Relaxed structures from a DFT study of Zn on Al's site at the Sb core of the 30° Shockley partial in AlSb (F-43m)

They can include metastable forms and reference structures, such as a clean host or a free molecule. Learned potentials proposed many of the starting structures, and made any amorphous part.

The defect in the dipole's cell (Al287Sb288Zn, charge -2, net moment 1 μB), relaxed in r2SCAN:
576
Lattice="23.3494 -21.4254 1.0394 22.1577 21.4254 -0.9375 0 0 17.4789" pbc="T T T"
Sb 13.614 10.245 -0.401
Al 16.149 11.127 -0.263
Al 31.298 11.144 -0.324
Sb 18.725 6.677 -0.214
Sb 26.312 6.668 -0.179
Al 21.252 7.558 -0.177
Al 28.826 7.555 -0.236
Sb 21.229 10.234 -0.189
Sb 28.794 10.226 -0.238
Al 23.753 11.122 -0.182
Sb 16.182 13.81 -0.233
Al 18.719 14.694 -0.153
Al 26.278 14.693 -0.168
Al 26.385 3.996 -0.12
Sb 23.759 13.797 -0.139
Sb 18.783 17.371 -0.059
Sb 26.308 17.365 -0.079
Al 16.551 0.454 0.028
Al 21.319 18.279 -0.028
Sb 14.095 -0.489 0.101
Al 14.137 -3.164 0.284
Al 29.268 -3.12 0.252
Sb 31.913 -7.56 0.422
Sb 34.465 -3.908 0.416
Al 11.691 -6.864 0.495
Al 34.445 -6.614 0.524
Sb 11.709 -4.239 0.508
Sb 9.14 -7.629 0.654
Al 6.657 -3.138 0.805
Al 37.027 -3.066 0.912
Sb 6.715 -0.459 1.029
Al 4.263 0.478 1.08
Sb 44.856 -0.465 1.176
Al 42.371 0.449 1.238
Sb 4.608 3.138 1.339
Sb 37.199 -0.405 1.371
Al 7.2 3.969 1.398
Sb 7.254 6.664 1.509
Al 37.58 4.077 1.621
Sb 37.623 6.738 1.662
Al 9.81 7.541 1.676
Sb 12.435 3.061 1.793
Sb 35.072 3.257 1.812
Al 32.587 7.616 1.806
Sb 32.572 10.273 1.833
Al 12.342 11.168 1.756
Sb 14.904 6.666 1.856
Sb 30.094 6.676 1.94
Sb 17.428 10.239 1.934
Al 14.939 3.976 1.961
Al 30.157 4.001 2.005
Sb 22.529 6.672 2.014
Al 17.432 7.557 1.955
Al 25.048 7.558 2.007
Sb 25.017 10.231 1.998
Al 19.959 11.124 1.993
Al 27.535 11.119 1.956
Sb 19.977 13.802 2.034
Sb 27.531 13.788 1.996
Sb 10.455 -0.677 2.084
Sb 32.741 -0.453 2.119
Sb 20.082 3.115 2.059
Sb 27.652 3.106 2.069
Al 22.599 3.999 2.076
Al 22.504 14.695 2.055
Sb 22.552 17.37 2.148
Al 25.075 18.282 2.127
Sb 17.779 -0.456 2.24
Sb 25.299 -0.461 2.218
Al 20.266 0.446 2.218
Al 27.809 0.433 2.181
Al 12.848 0.467 2.251
Sb 20.392 -18.297 2.4
Al 22.914 -17.391 2.367
Sb 22.992 -14.714 2.445
Al 22.993 -6.691 2.447
Sb 22.929 -4.017 2.371
Al 17.889 -3.127 2.383
Al 25.45 -3.132 2.378
Al 17.976 -13.807 2.507
Al 25.524 -13.826 2.457
Sb 17.98 -11.137 2.533
Sb 25.549 -11.147 2.484
Al 20.497 -10.25 2.483
Al 28.086 -10.267 2.537
Sb 20.473 -7.577 2.463
Sb 28.074 -7.587 2.502
Al 15.435 -6.715 2.53
Sb 15.397 -4.045 2.467
Sb 30.564 -4.011 2.479
Al 33.091 -3.077 2.532
Al 30.607 -6.69 2.582
Al 35.057 0.717 2.619
Sb 33.164 -11.18 2.694
Al 12.951 -10.321 2.658
Sb 12.951 -7.675 2.672
Sb 35.716 -7.556 2.741
Al 10.43 -3.295 2.651
Al 7.885 -6.739 2.858
Sb 7.898 -4.08 2.939
Al 38.264 -6.703 2.981
Sb 38.324 -4.023 3.074
Al 40.887 -3.146 3.177
Sb 3.023 -0.462 3.236
Al 8.182 0.399 3.156
Al 0.55 0.46 3.3
Sb 41.147 -0.476 3.415
Al 38.652 0.396 3.515
Sb 8.524 3.054 3.585
Sb 38.801 3.098 3.756
Al 11.119 3.882 3.929
Sb 11.076 6.6 3.902
Al 36.368 7.617 3.867
Al 33.868 4.181 4.007
Sb 33.83 6.819 3.999
Al 13.605 7.541 4.016
Sb 13.612 10.243 3.966
Al 31.311 11.14 4.039
Al 28.832 7.568 4.13
Sb 28.799 10.237 4.129
Al 16.149 11.132 4.107
Sb 16.175 13.818 4.141
Sb 16.282 3.113 4.17
Sb 31.426 3.107 4.177
Al 18.799 4.003 4.23
Al 26.384 3.997 4.248
Sb 18.73 6.679 4.153
Sb 26.319 6.671 4.189
Al 21.255 7.561 4.193
Sb 21.234 10.237 4.179
Al 23.758 11.127 4.187
Sb 23.768 13.802 4.226
Al 18.715 14.697 4.223
Al 26.288 14.7 4.194
Al 31.519 0.411 4.328
Sb 23.874 3.107 4.273
Sb 18.775 17.375 4.326
Sb 26.335 17.373 4.275
Sb 21.528 -0.453 4.417
Sb 29.019 -0.461 4.41
Al 16.498 0.448 4.397
Al 24.032 0.436 4.396
Al 21.314 18.281 4.351
Sb 24.155 -18.29 4.546
Al 21.657 -3.124 4.547
Sb 14.025 -0.478 4.473
Al 19.144 -17.401 4.604
Al 26.7 -17.389 4.562
Sb 26.785 -14.711 4.645
Al 21.736 -13.826 4.639
Sb 24.261 -7.583 4.642
Al 19.208 -6.688 4.649
Sb 19.148 -4.017 4.579
Sb 26.731 -4.025 4.587
Al 14.12 -3.147 4.638
Al 29.256 -3.124 4.63
Sb 19.216 -14.722 4.677
Al 29.338 -13.848 4.716
Sb 29.365 -11.156 4.735
Sb 21.753 -11.148 4.667
Al 16.721 -10.251 4.729
Al 24.28 -10.26 4.666
Sb 16.697 -7.583 4.716
Al 26.79 -6.7 4.672
Sb 14.213 -11.153 4.837
Al 31.903 -10.255 4.85
Sb 31.916 -7.557 4.792
Al 11.674 -6.771 4.843
Sb 11.658 -4.123 4.847
Sb 34.482 -3.908 4.782
Al 34.451 -6.616 4.89
Sb 9.148 -7.624 5.015
Al 6.69 -3.122 5.156
Al 35.112 0.718 5.235
Al 37.065 -3.102 5.263
Sb 6.809 -0.443 5.32
Al 4.332 0.465 5.392
Sb 44.829 -0.462 5.589
Sb 37.423 -0.475 5.723
Al 42.33 0.444 5.655
Sb 4.632 3.131 5.688
Al 7.223 3.957 5.764
Sb 7.256 6.654 5.864
Al 37.604 4.081 5.959
Sb 37.631 6.741 6.028
Sb 35.114 3.234 6.135
Al 9.806 7.529 6.053
Al 12.344 11.165 6.126
Sb 12.443 3.057 6.201
Sb 14.91 6.674 6.231
Al 32.582 7.635 6.211
Sb 32.569 10.292 6.219
Sb 10.312 -0.613 6.279
Al 14.96 3.989 6.318
Al 30.148 4.01 6.342
Sb 30.09 6.686 6.31
Al 17.442 7.561 6.324
Sb 17.432 10.241 6.301
Al 27.537 11.123 6.325
Sb 20.086 3.114 6.435
Sb 27.645 3.109 6.439
Sb 22.531 6.672 6.384
Al 25.05 7.559 6.374
Sb 25.019 10.232 6.367
Al 19.964 11.125 6.361
Sb 19.987 13.802 6.4
Sb 27.533 13.793 6.363
Al 22.515 14.698 6.421
Sb 32.957 -0.393 6.472
Al 22.603 3.998 6.45
Sb 22.578 17.374 6.512
Al 25.106 18.286 6.484
Sb 17.749 -0.452 6.607
Sb 25.271 -0.463 6.608
Al 12.687 0.403 6.61
Al 20.248 0.444 6.586
Al 27.769 0.435 6.58
Al 22.909 -17.394 6.743
Sb 22.925 -4.018 6.747
Sb 20.383 -18.299 6.777
Sb 22.991 -14.716 6.818
Al 25.524 -13.824 6.831
Sb 20.47 -7.576 6.837
Al 22.99 -6.691 6.82
Sb 15.373 -4.029 6.834
Sb 30.589 -3.99 6.845
Al 17.872 -3.122 6.754
Al 25.444 -3.133 6.753
Al 17.981 -13.803 6.875
Sb 17.981 -11.133 6.905
Sb 25.552 -11.144 6.855
Al 28.09 -10.261 6.905
Al 20.498 -10.248 6.856
Sb 28.085 -7.578 6.87
Al 15.423 -6.698 6.902
Al 33.121 -3.043 6.89
Al 12.937 -10.275 7.028
Sb 12.922 -7.615 7.032
Al 30.619 -6.674 6.95
Al 10.386 -3.134 7.005
Sb 33.168 -11.191 7.055
Sb 35.712 -7.559 7.113
Al 7.886 -6.732 7.215
Sb 7.905 -4.076 7.297
Al 38.258 -6.701 7.363
Sb 38.306 -4.019 7.471
Al 8.226 0.411 7.514
Al 40.866 -3.137 7.559
Sb 3.128 -0.459 7.591
Al 0.633 0.454 7.66
Sb 41.052 -0.46 7.831
Al 38.549 0.472 7.969
Sb 8.501 3.07 7.974
Sb 38.784 3.147 8.138
Al 36.365 7.615 8.231
Al 11.078 3.914 8.302
Al 33.866 4.059 8.35
Sb 11.075 6.62 8.282
Sb 13.614 10.246 8.338
Sb 33.854 6.729 8.356
Al 13.61 7.548 8.392
Al 31.301 11.164 8.411
Sb 16.267 3.113 8.541
Sb 31.39 3.135 8.535
Sb 18.728 6.679 8.526
Al 28.828 7.564 8.503
Sb 28.797 10.237 8.5
Al 16.154 11.127 8.476
Sb 16.184 13.81 8.507
Al 31.604 0.472 8.615
Sb 23.875 3.106 8.647
Al 18.791 4.002 8.599
Al 26.387 3.999 8.621
Sb 26.313 6.673 8.562
Al 21.255 7.56 8.563
Sb 21.234 10.237 8.55
Al 23.759 11.127 8.557
Sb 23.77 13.804 8.598
Al 18.724 14.695 8.587
Al 26.292 14.702 8.563
Sb 29.096 -0.451 8.744
Sb 18.793 17.371 8.682
Sb 26.339 17.378 8.652
Al 21.333 18.278 8.712
Sb 13.977 -0.477 8.818
Sb 21.495 -0.455 8.796
Al 16.464 0.445 8.771
Al 24.002 0.433 8.778
Sb 24.18 -18.292 8.907
Al 26.725 -17.397 8.92
Sb 19.133 -4.016 8.949
Al 21.645 -3.126 8.918
Al 19.144 -17.395 8.98
Sb 19.216 -14.717 9.048
Sb 26.794 -14.717 9.011
Al 21.737 -13.824 9.01
Sb 21.758 -11.146 9.036
Al 24.284 -10.257 9.036
Sb 24.268 -7.58 9.01
Al 19.197 -6.688 9.02
Al 26.797 -6.696 9.039
Sb 26.742 -4.019 8.953
Al 14.102 -3.142 9.019
Al 29.269 -3.118 8.992
Al 29.343 -13.849 9.078
Sb 29.366 -11.159 9.098
Al 16.711 -10.252 9.098
Sb 16.683 -7.582 9.084
Sb 14.197 -11.143 9.2
Al 31.907 -10.267 9.217
Sb 31.914 -7.567 9.161
Al 11.651 -6.721 9.218
Sb 11.616 -4.061 9.193
Sb 34.465 -3.912 9.156
Al 34.446 -6.618 9.263
Sb 9.137 -7.605 9.384
Al 6.705 -3.144 9.521
Al 37.026 -3.069 9.652
Sb 6.915 -0.462 9.704
Al 4.406 0.455 9.787
Sb 44.882 -0.467 9.927
Al 42.39 0.446 9.984
Sb 37.193 -0.408 10.112
Sb 4.639 3.13 10.064
Al 7.211 3.995 10.143
Sb 7.253 6.681 10.24
Al 37.579 4.077 10.358
Sb 37.623 6.739 10.396
Al 9.808 7.533 10.445
Sb 35.071 3.258 10.55
Al 32.588 7.628 10.544
Al 12.346 11.165 10.501
Sb 12.414 3.088 10.565
Sb 14.904 6.675 10.609
Sb 32.568 10.288 10.57
Al 14.952 3.991 10.691
Al 30.159 4.006 10.744
Sb 30.096 6.683 10.679
Al 17.439 7.559 10.698
Al 25.044 7.555 10.747
Sb 17.429 10.241 10.675
Sb 25.013 10.227 10.738
Al 19.962 11.126 10.733
Al 27.531 11.115 10.695
Sb 27.521 13.783 10.737
Sb 20.075 3.11 10.803
Sb 27.654 3.108 10.809
Al 22.594 3.994 10.818
Sb 22.524 6.668 10.756
Sb 19.984 13.805 10.774
Al 22.514 14.699 10.792
Sb 32.74 -0.454 10.857
Al 27.812 0.435 10.919
Sb 22.575 17.376 10.887
Al 25.105 18.287 10.861
Sb 17.699 -0.451 10.994
Sb 25.304 -0.461 10.956
Al 20.211 0.44 10.963
Al 12.728 0.458 10.969
Sb 20.4 -18.299 11.138
Al 22.923 -17.395 11.102
Sb 22.93 -4.018 11.11
Al 17.858 -3.121 11.125
Al 25.451 -3.132 11.118
Sb 22.998 -14.718 11.184
Al 17.976 -13.806 11.245
Al 25.529 -13.828 11.198
Sb 25.552 -11.149 11.223
Al 20.498 -10.251 11.222
Sb 20.474 -7.578 11.2
Sb 28.076 -7.589 11.239
Al 22.994 -6.692 11.186
Sb 15.357 -4.027 11.209
Sb 30.565 -4.013 11.217
Sb 17.981 -11.136 11.269
Al 28.088 -10.27 11.273
Al 15.413 -6.696 11.273
Al 30.609 -6.692 11.319
Al 33.091 -3.079 11.271
Sb 33.17 -11.188 11.43
Al 12.927 -10.252 11.393
Sb 12.9 -7.583 11.407
Al 10.385 -3.28 11.446
Sb 10.396 -0.655 11.445
Al 35.053 0.718 11.358
Sb 35.717 -7.559 11.481
Al 7.875 -6.759 11.598
Al 38.266 -6.705 11.721
Sb 7.875 -4.105 11.685
Sb 38.325 -4.024 11.813
Al 40.889 -3.147 11.915
Sb 3.127 -0.456 11.96
Al 0.623 0.451 12.031
Al 8.096 0.493 11.98
Sb 41.145 -0.478 12.148
Al 38.65 0.395 12.25
Sb 8.479 3.125 12.359
Sb 38.803 3.096 12.491
Al 36.365 7.623 12.592
Al 11.091 3.887 12.726
Al 33.868 4.183 12.744
Sb 11.068 6.604 12.671
Sb 33.829 6.822 12.735
Sb 13.61 10.241 12.713
Al 13.6 7.539 12.776
Al 16.148 11.129 12.85
Al 31.309 11.136 12.782
Sb 16.252 3.107 12.915
Sb 31.427 3.108 12.915
Sb 18.719 6.67 12.899
Sb 26.318 6.669 12.929
Al 21.247 7.554 12.934
Al 28.831 7.566 12.87
Sb 21.229 10.231 12.92
Sb 28.797 10.236 12.87
Al 23.754 11.122 12.927
Sb 16.176 13.817 12.881
Al 26.286 14.694 12.94
Sb 23.873 3.105 13.012
Al 18.781 3.992 12.968
Al 26.383 3.995 12.987
Sb 23.765 13.798 12.968
Al 18.716 14.697 12.961
Sb 26.33 17.37 13.028
Sb 21.521 -0.456 13.139
Sb 29.023 -0.462 13.147
Al 24.028 0.433 13.127
Al 31.521 0.411 13.066
Sb 18.779 17.375 13.063
Al 21.318 18.281 13.084
Al 16.401 0.44 13.164
Sb 24.171 -18.294 13.278
Al 19.147 -17.403 13.339
Al 26.713 -17.398 13.292
Sb 19.141 -4.018 13.307
Sb 26.734 -4.028 13.324
Al 21.652 -3.127 13.281
Sb 13.873 -0.475 13.267
Sb 19.218 -14.724 13.412
Sb 26.793 -14.718 13.381
Al 21.739 -13.828 13.376
Sb 21.757 -11.15 13.403
Al 24.283 -10.262 13.405
Sb 16.693 -7.583 13.443
Sb 24.264 -7.585 13.379
Al 19.205 -6.689 13.382
Al 26.793 -6.704 13.41
Al 14.092 -3.141 13.395
Al 29.258 -3.125 13.368
Al 29.34 -13.84 13.462
Sb 29.366 -11.151 13.471
Sb 14.208 -11.144 13.547
Al 16.719 -10.251 13.461
Sb 31.917 -7.559 13.528
Sb 34.482 -3.908 13.52
Al 31.906 -10.257 13.59
Al 11.642 -6.731 13.628
Al 34.452 -6.616 13.629
Sb 11.61 -4.06 13.67
Sb 9.134 -7.628 13.764
Al 6.694 -3.156 13.911
Al 37.064 -3.101 14
Al 35.109 0.719 13.973
Sb 6.862 -0.48 14.124
Al 4.376 0.462 14.17
Sb 44.841 -0.461 14.299
Al 42.338 0.445 14.378
Sb 4.619 3.134 14.433
Sb 37.42 -0.474 14.458
Al 7.186 3.998 14.556
Sb 7.256 6.687 14.614
Al 37.605 4.08 14.69
Sb 37.631 6.741 14.752
Al 9.815 7.541 14.841
Sb 35.114 3.235 14.872
Al 32.581 7.628 14.95
Al 12.342 11.17 14.873
Sb 12.373 3.049 14.988
Sb 14.887 6.647 14.988
Sb 30.089 6.681 15.049
Sb 17.423 10.229 15.043
Sb 32.568 10.283 14.96
Al 14.903 3.951 15.059
Al 30.148 4.007 15.081
Sb 22.527 6.668 15.124
Al 17.42 7.544 15.068
Al 25.047 7.553 15.113
Sb 25.013 10.226 15.108
Al 19.956 11.117 15.102
Al 27.531 11.111 15.068
Sb 19.98 13.795 15.14
Sb 27.52 13.78 15.112
Sb 32.956 -0.393 15.211
Sb 20.079 3.112 15.171
Sb 27.645 3.106 15.177
Al 22.597 3.994 15.187
Al 22.508 14.693 15.162
Al 25.089 18.284 15.233
Sb 17.756 -0.459 15.319
Sb 25.274 -0.466 15.337
Al 20.253 0.442 15.305
Al 27.771 0.433 15.315
Sb 22.564 17.369 15.252
Sb 20.387 -18.299 15.511
Al 22.915 -17.396 15.476
Sb 22.926 -4.021 15.479
Al 17.876 -3.128 15.486
Al 25.446 -3.136 15.488
Al 12.634 0.435 15.505
Sb 22.994 -14.718 15.554
Al 17.982 -13.805 15.609
Al 25.527 -13.827 15.567
Sb 17.982 -11.136 15.636
Sb 25.554 -11.147 15.593
Al 20.499 -10.251 15.59
Al 28.092 -10.263 15.647
Sb 20.472 -7.579 15.568
Sb 28.086 -7.579 15.61
Al 15.43 -6.711 15.635
Al 22.992 -6.693 15.555
Sb 15.378 -4.041 15.565
Sb 30.59 -3.99 15.583
Al 33.122 -3.043 15.629
Al 30.62 -6.675 15.688
Sb 33.167 -11.182 15.795
Al 12.944 -10.308 15.752
Sb 12.939 -7.656 15.753
Sb 35.712 -7.555 15.852
Al 10.378 -3.259 15.942
Al 7.874 -6.76 15.972
Al 38.259 -6.699 16.102
Sb 7.868 -4.105 16.076
Sb 38.306 -4.016 16.208
Al 40.866 -3.135 16.294
Sb 3.089 -0.459 16.323
Al 0.605 0.457 16.384
Al 7.986 0.501 16.383
Sb 10.365 -0.656 16.584
Sb 41.052 -0.457 16.555
Al 38.549 0.476 16.701
Sb 8.489 3.109 16.709
Sb 38.783 3.151 16.874
Sb 11.064 6.585 17.031
Al 36.371 7.595 16.963
Zn 11.055 3.918 17.07
Al 33.866 4.053 17.089
Sb 33.855 6.723 17.095
Al 13.565 7.544 17.135
Sb 16.264 3.111 17.279
Sb 31.389 3.131 17.274
Al 18.784 4.001 17.335
Al 31.602 0.469 17.355
Sb 23.874 3.104 17.383
Sb 21.509 -0.457 17.515
Sb 29.094 -0.453 17.483
Al 24.012 0.432 17.507
Sb 24.167 -18.291 17.65
Al 19.145 -17.394 17.715
Al 26.71 -17.395 17.668
Al 21.736 -13.824 17.746
Sb 24.266 -7.581 17.748
Sb 19.144 -4.022 17.678
Sb 26.74 -4.019 17.692
Al 21.652 -3.127 17.651
Sb 19.214 -14.716 17.784
Sb 26.79 -14.715 17.751
Al 29.341 -13.846 17.834
Sb 29.365 -11.156 17.845
Sb 21.756 -11.146 17.773
Al 16.717 -10.263 17.832
Al 24.283 -10.258 17.774
Sb 16.694 -7.593 17.815
Al 19.205 -6.694 17.753
Al 26.797 -6.696 17.778
Sb 14.208 -11.17 17.926
Al 31.906 -10.259 17.959
